DFT results

| Crystal | Symmetry | Case | Theory | Remark | Result |
|---|---|---|---|---|---|
| monoclinic zirconia | P21/c | C dopant on an O site next to a Ta dopant on a Zr site | DFT (r2SCAN) | the host may rearrange around C_O–Ta_Zr(+7); C_O–Ta_Zr(+7) may not be converged | metastable E(+7/+6) - E_VBM 1.98 eV |
| polar orthorhombic hafnium oxide | Pca21 | Mg dopant on a Hf site next to a Zr dopant on a Hf site | DFT (r2SCAN) | - | metastable E(0/-1) - E_VBM 0.63 eV; metastable E(-1/-2) - E_VBM 0.39 eV |
| β-silicon nitride | P63/m | Hf dopant on a Si site next to an O interstitial | hybrid DFT (HSE06) | - | metastable E(0/-1) - E_VBM 2.63 eV; metastable E_CBM - E(0/-1) 3.14 eV; metastable E(-1/-2) - E_VBM 2.04 eV; metastable E_CBM - E(-1/-2) 3.73 eV |
| θ-Al2O3 | C2/m | F on O's site next to N on O's site | hybrid DFT (HSE06) | - | metastable E(-1/-2) - E_VBM 6.00 eV; metastable E_CBM - E(-1/-2) 0.57 eV |
| Si2N2O | Cmc21 | N on O's site next to interstitial H | DFT (r2SCAN) | - | metastable E(-1/-2) - E_VBM 3.61 eV |
| ordered Hf0.5Zr0.5O2 | Pc | Si dopant on a Hf site next to a vacant Zr site, atomically ordered alloy | DFT (r2SCAN) | the host may rearrange around Si_Hf–v_Zr(-1); Si_Hf–v_Zr can rearrange into a lower defect | metastable E(-1/-2) - E_VBM 1.29 eV |
| zinc-blende CdTe | F-43m | As on Te's site next to a vacancy of Cd | hybrid DFT (HSE06) | the host may rearrange around As_Te–v_Cd(0); As_Te–v_Cd can rearrange into a lower defect | metastable E(+1/0) - E_VBM 0.70 eV; metastable E_CBM - E(+1/0) 0.82 eV |
| bixbyite indium oxide | Ia-3 | C dopant on an O site next to a Ge dopant on an In site | hybrid DFT (HSE06) | the host may rearrange around C_O–Ge_In(+7); C_O–Ge_In(+7) may not be converged | metastable E(+7/+6) - E_VBM 1.22 eV; metastable E_CBM - E(+7/+6) 1.38 eV |